Simulation summary

## ZnGaAlSiN4 (I-4)
HSE06 results
net magnetization: 0.00 μ_B/atom

## ordered Hg0.5Zn0.5SiAs2 (I-42m)
HSE06 results
calculated band gap: 0.36 eV

## RuAl4 (Cmmm)
r2SCAN results
net magnetization: 0.00 μ_B/atom

## Ca2Tm5S8 (I4/mmm)
r2SCAN, for the best-conducting or the mean polarisation results
energy ħω_pl of the lowest plasma resonance (highest-conductivity or mean polarisation): 1.87 eV

## CuCrS2 (copper chromium disulfide) (P3m1)
r2SCAN+rVV10 results
net magnetization: 0.00 μ_B/atom

## CaIn5Pb2 (001) surface (P4/mmm)
PBEsol results
surface formation energy: 0.45 J m⁻²

## RuBe3 (112) surface (I4/mmm)
r2SCAN results
surface formation energy: 2.32 J m⁻²

## Sb4B2O9 (P21), gap: HSE06, wavelength: 589, thickness: 500
an independent-particle absorption spectrum (r2SCAN, shifted to HSE06's gap) results
calculated blueshift of the optical absorption onset from the electronic band gap: 0.23 eV
n at 589 nm: 1.71
birefringence at 589 nm: 0.178